PBEsol ΔSCF on HSE06 geometries predicts that a Hf atom (bonded to 5 O at 1.89 to 2.37 Å; 1.7 Å from the defect's centre; 0.5 Å into the amorphous HfO2 from the interface) at an O vacancy (charge 0; 0.5 Å into the amorphous HfO2 from the interface) in a stack of amorphous Al₂O₃ capped with amorphous HfO₂ (remark: atoms' shifts narrowly missed their lab check; one small model of the interface; the frozen core made Hf's shifts 21% too large in test molecules) has a Hf 4f BE shift vs. the same atom without the defect of -0.85 eV, a Hf 4f binding-energy shift excluding final-state screening, vs. the same atom with no defect of -0.61 eV and a final-state term of ΔEB(Hf 4f) relative to the same atom in the defect-free model of -0.24 eV.

rev-vdW-DF2//r2SCAN+rVV10 gives the etch step (*Si)2SiF2 + Cl(g) → (*Si)SiClF2 + *Si• (Cl• breaking the Si-Si back bond; once the site has reacted with 1 F2) on Si(111), with one F on each top Si atom (1.15 nm² cell) (remark: not checked against measurements; an adsorbed atom starts beneath the surface; its electronic state is in doubt; without the halogen atom's spin-orbit coupling) a reaction energy ΔEr from the isolated reactants to the product of -2.27 eV.

PBEsol ΔSCF on HSE06 geometries predicts that an added Sb atom (bonded to 1 O at 2.02 Å, 1 Si at 2.56 Å and 1 Ge at 2.58 Å; 0.3 Å into the Si0.75Ge0.25 from the Si0.75Ge0.25/SiO2 interface at the channel's upper face) at a Si dangling bond (backed by one Ge, one O and one Si) with Sb in place of the Si (charge 0; 0.3 Å into the Si0.75Ge0.25 from the Si0.75Ge0.25/SiO2 interface at the channel's upper face) in a stack of HfO₂/SiO₂ on strained Si₀.₇₅Ge₀.₂₅(001) with the in-plane lattice constant of Si (remark: atoms' shifts narrowly missed their lab check; one small model of the interface; the alloy is an ordered stand-in) has a Sb 3d core-electron binding energy shift (ΔCEBE) from gas-phase SbH₃ (vacuum-level reference) to the solid (Si₀.₇₅Ge₀.₂₅ VBM reference) of -6.86 eV.

BEEF-vdW on rescaled rev-vdW-DF2 geometries gives a substitutional In impurity at a lattice site 2.3 Å beneath the (101̄1) surface of Ru (remark: the same calculation in rev-vdW-DF2 missed its lab check on pure metals) a substitution energy of In for Ru (In referenced to gas-phase InH₃ minus 3/2 H₂, Ru to solid Ru) of -0.73 eV and an E_seg (vs. equivalent site 4.4 Å deep, negative when this site is preferred) of 0.26 eV.

HSE06-D3(BJ)//r2SCAN+rVV10 gives the reaction Mn* + 2 Cl* + 2 PF3(g) → Mn vacancy + MnCl2(PF3)2(g) at a top Mn atom (originally bonded to 5 Cl) on MnCl2(10-14) (1.58 nm² cell) (remark: not checked against measurements) an overall ΔE per removed atom of 2.37 eV.

optB88-vdW//rev-vdW-DF2 gives Br-precovered Mo(321) (6.3 Br per nm²) with adsorbed CH₂OH (simulation cell of 1.11 nm² in the surface plane) (remark: the same calculation in rev-vdW-DF2 missed its lab check on clean surfaces; the layer rearranges into a higher form than its reference, and a lower one may exist) a formation energy relative to CH₄(g), H₂O(g) and H₂(g) of 1.13 eV and a ΔE_ads relative to the clean surface (positive = weaker adsorption) of 0.84 eV.

r2SCAN gives a boron atom occupying a silicon lattice site next to a vanadium atom occupying a silicon lattice site in 4H-SiC (lowest-energy configuration for each charge state) (remark: the pair may not be bound; not checked against measurements) a transition level ε(−/2−) measured from the VBM of 2.23 eV, a pressure coefficient of the (-1/-2) charge transition level with respect to the valence band edge of 16 meV/GPa and a shift per unit pressure of the (-1/-2) trap depth measured from the conduction band edge, EC − ET of -13 meV/GPa.

r2SCAN + harmonic transition-state theory predicts that diffusion of interstitial carbon in RuTi (Pm3̄m) (remark: not checked against measurements) has a log10 of the diffusion coefficient in m²/s at 100 °C of -30.8, a log10 of the diffusion coefficient in m²/s at 400 °C of -19.9, a log10 of the diffusion coefficient in m²/s at 800 °C of -14.9, an Arrhenius activation energy Ea of diffusion at 400 °C of 1.81 eV and a log10 of the diffusion pre-exponential factor D0 (m²/s) at 400 °C of -6.4.

rev-vdW-DF2 predicts that the reaction Ir(MeCp)(cod)* → Ir(cyclo[C(CH2)CHCHCHCH])(cod)* + H* on Ir(211) precovered with 7.7 NH per nm² (1.82 nm² cell, cod: 1,5-cyclooctadiene) (remark: this method missed its lab check on clean surfaces' barriers; it binds differently on the clean surface) has a coverage-induced shift of the transition-state energy from its clean-surface value, both relative to the gas phase of 4.33 eV.

PBEsol predicts that layered hexagonal phase of AlN containing zinc at 8.33% and zirconium at 8.33% of the cation sites, constrained to stay flat (-2% biaxial strain relative to the wurtzite phase's (0001) plane, one Al₄₀Zn₄Zr₄N₄₈ SQS cell) (remark: not checked against measurements) has a cell length a of 3.108 Å and a cell length c of 4.666 Å.

HSE06 on r2SCAN geometries predicts that a Ga atom (bonded to 5 O at 1.81 to 2.18 Å) in Ga₂O₃ (amorphous) (defect-free, melt-quenched sample 8) (remark: such values missed their lab check; a learned potential made the glass) has a ⁷¹Ga QCC (C_Q) of -13.9 MHz.

HSE06 on r2SCAN geometries predicts that cleavage fracture on (101) planes in ZrO₂ (P4₂/nmc) (tetragonal structure, reconstructed O-terminated surfaces on both sides in a 3.60 × 12.70 Å cell, cut between planes spaced 1.17 Å) (remark: not checked against measurements) has an ideal work of separation to form two relaxed surfaces in the most favorable configuration found with r2SCAN of 2.30 J/m2.